Y9Co2Zn8 in Cmmm / r2SCAN meta-GGA / density ρ: 5.77 g/cm3 / E_hull (compound itself excluded from the hull): 34 meV per atom / atomisation energy per atom: 3.38 eV atom⁻¹ / density of states at the Fermi level: 0.70 per eV per atom
AgMnSbO6 in P312 / DFT (PBE) / density ρ: 5.87 g/cm3 / E_hull (compound itself excluded from the hull): 115 meV per atom / atomisation energy per atom: 4.09 eV atom⁻¹ / density of states at the Fermi level: 0.53 per eV per atom
CsAuAsSe3 in C2/m / r2SCAN+rVV10 / density ρ: 5.79 g/cm3 / E_hull (compound itself excluded from the hull): 25 meV per atom / atomisation energy per atom: 3.14 eV atom⁻¹
Hf3SbN in Cmcm / r2SCAN meta-GGA / density ρ: 12.78 g/cm3 / E_hull (compound itself excluded from the hull): 16 meV per atom / atomisation energy per atom: 6.40 eV atom⁻¹ / density of states at the Fermi level: 0.29 per eV per atom
LiBaMg in Imma / r2SCAN meta-GGA / density ρ: 2.68 g/cm3 / E_hull (compound itself excluded from the hull): 22 meV per atom / atomisation energy per atom: 1.80 eV atom⁻¹ / density of states at the Fermi level: 1.08 per eV per atom
half-Heusler CePdBi / r2SCAN meta-GGA / density ρ: 9.36 g/cm3 / E_hull (compound itself excluded from the hull): -87 meV per atom / atomisation energy per atom: 4.48 eV atom⁻¹
MnRh2N in I4/mmm / DFT (PBE) / density ρ: 9.73 g/cm3 / E_hull (compound itself excluded from the hull): 128 meV per atom / atomisation energy per atom: 5.18 eV atom⁻¹ / density of states at the Fermi level: 1.13 per eV per atom
NaInF4 in P2/c / r2SCAN meta-GGA / density ρ: 4.27 g/cm3
Na2ScInBr6 in P-3 / r2SCAN+rVV10 / density ρ: 3.75 g/cm3 / E_hull (compound itself excluded from the hull): 25 meV per atom / atomisation energy per atom: 3.43 eV atom⁻¹
Ca2MnCo3Si4 in C222 / r2SCAN meta-GGA / density ρ: 4.62 g/cm3 / E_hull (compound itself excluded from the hull): 42 meV per atom / atomisation energy per atom: 4.52 eV atom⁻¹ / density of states at the Fermi level: 0.39 per eV per atom
Ni3AlB in Pm-3m / r2SCAN meta-GGA / density ρ: 6.63 g/cm3 / E_hull (compound itself excluded from the hull): 153 meV per atom / atomisation energy per atom: 5.05 eV atom⁻¹ / density of states at the Fermi level: 0.46 per eV per atom
Ra3Al2O6 in P-1 / r2SCAN meta-GGA / density ρ: 6.50 g/cm3 / E_hull (compound itself excluded from the hull): 13 meV per atom / atomisation energy per atom: 5.59 eV atom⁻¹
EuPSO7 in P1 / r2SCAN meta-GGA / density ρ: 3.63 g/cm3 / E_hull (compound itself excluded from the hull): 56 meV per atom / atomisation energy per atom: 5.09 eV atom⁻¹
LaTa8N in I4/mmm / r2SCAN meta-GGA / density ρ: 14.52 g/cm3 / atomisation energy per atom: 7.40 eV atom⁻¹ / density of states at the Fermi level: 1.06 per eV per atom
MnFeCo4P2 in P4/nmm / r2SCAN meta-GGA / density ρ: 7.68 g/cm3 / E_hull (compound itself excluded from the hull): 197 meV per atom / atomisation energy per atom: 4.47 eV atom⁻¹ / density of states at the Fermi level: 0.14 per eV per atom
Na2GdI5 in C2/m / r2SCAN+rVV10 / density ρ: 4.50 g/cm3 / E_hull (compound itself excluded from the hull): 49 meV per atom / atomisation energy per atom: 3.21 eV atom⁻¹